Simulation summary

Task: estimate the MS-B86bl result for Ge2SnTe4 (C2/m) (remark: doubtful: it includes the strain energy of another functional's geometry).
Answer: E_f -0.1 eV/atom

Q: What does DFT (LDA) give for calcium boride (CaB6) (Pm-3m)?
A: The E_f is -0.4 eV/atom.
In experiments on it, the formation enthalpy is -28.6 kcal/mol, or -0.177 eV/atom (298 K).

Task: estimate the RPA@r2SCAN result for AlW3 (P4/mmm).
Answer: E_f 0.2 eV/atom

Q: What does GAM give for NiTiB (P-3m1)?
A: The E_f is -0.5 eV/atom.

Task: estimate the MACE-MPA-0+D3(BJ) (machine-learned potential) result for Mg3Ga3Si2SbO14 (P321).
Answer: E_f -2.5 eV/atom

Task: estimate the DFT-HSE06 result for LiSrSb (P6_3/mmc).
Answer: E_f -1.1 eV/atom

Q: What does DFT-r2SCAN give for GaInLi2Te4 (I-42m)?
A: The E_f is -0.8 eV/atom.

Task: estimate the OFR2 result for Rh2Ta (C2/m) (remark: doubtful: it includes the strain energy of another functional's geometry).
Answer: E_f -0.6 eV/atom